Computed values

Formula & System & Method & Remark & Result \\
\hline
H-terminated Si$_{0.5}$Ge$_{0.5}$(100)-(2×1) (one H per dimer atom) & loss peak (mostly the Si-H stretch of SiH bonded to three Ge) in the infrared difference spectrum (after less before, reacting groups only, field normal to the surface, 20 cm-1 line width) of the step Si-H* + SiMe3(NMe2) → Si-SiMe3* + HNMe2, 1.2 nm² cell & r²SCAN+rVV10 & one random arrangement of the alloy; the product may have lower forms & harmonic normal-mode frequency 2159 cm⁻¹ \\
third transition state in the aqueous cleavage of the Si-N bond of Si(NHSiH3)3-NH2 (a cluster model of silicon nitride) by water (helped by ethylenediamine) & 3 further explicit waters, etchant at 1 mol/L, associative path; at this point: Si-N breaks & B3LYP-D4/C-PCM & - & d(Si–N) for the bond to the leaving group 2.522 Å; magnitude of the imaginary frequency ν‡ 118 cm⁻¹ \\